Compound	Case	Theory	Remark	ECN_av(Ti)	Mean Ti–ligand bond length [Å]	Average Bader charge of Ti [e]	Mean change in the vectors of bonds distant from the dopant sites [Å]
free-standing (110)-cut membrane of rutile-structured SnO2 (P42/mnm) comprising 6 cationic layers	dopants in the second cation layer: 1 Ti for Sn in a bare 2×1 cell of 43 Å²	r2SCAN+rVV10	not checked against measurements	5.9	1.981	2.40	0.00